Simulation summary

We ran rev-vdW-DF2 on SiH3SiHSiH3 adsorbed on Si-terminated NbSi2(10-12) precovered with 7.8 CH3 per nm² (1.53 nm² cell) (remark: the surface itself rearranges; the layer rearranges into a higher form than its reference, and a lower one may exist; an adsorbed state may be short-lived; may include a further rebuilding of the surface) and found that its d(Si_ads–Nb_surf), shortest is 2.69 Å, its d(H_ads–Nb_surf), shortest is 2.17 Å, its length of the longest Si-H bond within the adsorbed species is 1.57 Å and its maximum Si-Si bond length within the adsorbate is 2.39 Å.